Simulation summary

pair of neutral Ca and Ge atoms in vacuum, ΔE = E_pair − ΣE_atom, lowest electronic state identified
functional: scalar-relativistic Hartree-Fock
remark: not checked against measurements
E_int at R = 0.5 Å: 1183.9 eV
E_int at R = 0.6 Å: 642.8 eV
E_int at R = 0.7 Å: 383.7 eV
E_int at R = 0.8 Å: 246.8 eV
E_int at R = 0.9 Å: 165.6 eV
E_int at R = 1 Å: 111.8 eV

amorphous HfO₂ with 6.7 OH/nm², reaction TiCl4 → TiCl3* + Cl*, 1.19 nm² surface unit cell, gas-phase pressure of 10 Pa
functional: transition-state theory on HSE06-D3(BJ)//r²SCAN+rVV10
remark: r2SCAN+rVV10 missed its lab check on sticking probabilities; a lower path may exist; a proton moves first, over the path's highest saddle; includes a surface proton's move; one patch of a glass that a learned potential made; other bonds change too; the adsorbed molecule has a nearly broken bond
log10 of the rate constant from the adsorbed state in s⁻¹ at 250 °C: 6.5

amorphous SiO₂ with 4.1 OH/nm², reaction Mo(cht)(CO)3 → Mo(cht)(CO)2* + CO (Mo(cht)(CO)3 = tricarbonyl(cycloheptatriene)molybdenum) at a full inhibitor layer of bis(dimethylamino)dimethylsilane (bound by SiMe2(NMe2)2 + H* → SiC4H12N* + C2H7N; 2.1 per nm²), less one molecule per cell,, 1.45 nm² surface unit cell, gas-phase pressure of 10 Pa
functional: transition-state theory on optB88-vdW//r²SCAN+rVV10
remark: not checked against measurements; one patch of a glass that a learned potential made; the reference layer relaxed to a lower form; the separated products may be too high; the slab has a lower form; with estimated vibrations
activation energy from the local Arrhenius slope for gaseous product desorption at 250 °C: 0.48 eV
decadic logarithm of the rate constant for release of the gaseous product from the surface in s⁻¹ at 250 °C: 8.9

AlH(CH₃O)/Al₃Ta(110) (Al-terminated)
functional: rev-vdW-DF2
remark: this method missed its lab check
ΔE_form (ref. Al(s), CH₄(g), H₂O(g), H₂(g)): -0.64 eV

bare amorphous InGaZnO4, surface Zn atom (bonded to 3 O, and to N of the adsorbate; 1.6 Å below the adsorbate-free surface's top heavy atom) beside intact adsorbed Sn(NMe2)4, coverage 0.86 per nm²
functional: r²SCAN+rVV10
remark: one small patch, and a learned potential made the glass
shortest Zn-O bond distance: 1.95 Å
distance from Zn to its farthest bonded O neighbor: 2.01 Å
r(Zn_surf–N_ads): 2.03 Å

reaction RuCp2* → Ru(Cp)* + (Cp)* on Ru(0001) precovered with 3.8 NH per nm², 1.59 nm² of surface per periodic cell
functional: RPBE//rev-vdW-DF2
remark: the saddle is mainly another motion than the bond's breaking; the reactant is unbound in this method, so this means little
forward activation barrier from the adsorbed reactant: 2.47 eV

amorphous WO₃ with 4.1 × 10¹⁴ OH/cm² (model of W native oxide), full inhibitor layer of butylphosphonic acid (bound by BuPO3H2 + OH* → PC4H10O3* + H2O), 1.4 molecules per nm² in a 1.46 nm² surface cell
functional: optB88-vdW//r²SCAN+rVV10
remark: r2SCAN+rVV10 missed its lab check on layers' densities and losses; one more molecule would fit; one patch of a glass that a learned potential made
mean per-molecule reaction energy (ΔE): -1.28 eV
reaction energy for re-adsorption of the most weakly bound molecule: -1.24 eV

amorphous In2O3, O atom (neighbours In at 2.04 Å (which has 5 O), In at 2.06 Å (6 O), In at 2.06 Å (5 O)), defect-free, quenched sample 2, 1 eV broadening, energy scale calibrated to ZnO's measured peak
functional: r²SCAN with half a core hole
remark: not checked against measurements; a learned potential made the glass
X-ray absorption cross-section σ at O K-edge peak 1 of 2: 0.68 Mb
O K-edge XAS peak cross-section (peak 2 of 2): 1.13 Mb